First-principles data

* 3C-carborundum, Va(Si), 3C phase, S = 3/2 center with net charge -1 e, local symmetry close to T_d: PBEsol on HSE06 geometries net spin on all the C atoms 2.78 electrons, net spin on all the Si atoms 0.22 electrons
* Si (elemental silicon), C(i)–C(Si), spin-1/2 center with charge -1 and roughly C_2v symmetry: HSE06 net spin on all the C atoms 0.63 electrons, net spin on all the Si atoms 0.37 electrons
* C (Fd-3m), interstitial H, charge 0, spin 1/2, about D3d symmetry: PBEsol on HSE06 geometries net spin on all the C atoms 0.89 electrons, net spin on all the H atoms 0.12 electrons
* polar orthorhombic hafnium dioxide (Pca2_1), Va(O)–C(O), charge state -1, total spin 1/2, O sites with CN = 3 (avg. O–Hf 2.10 Å) and CN = 4 (avg. 2.18 Å), point group ≈ C1: HSE06 (remark: this charge is never the stable one; the electron may be partly the host's own) net spin on all the C atoms 0.07 electrons, net spin on all the Hf atoms 0.63 electrons, net spin on all the O atoms 0.30 electrons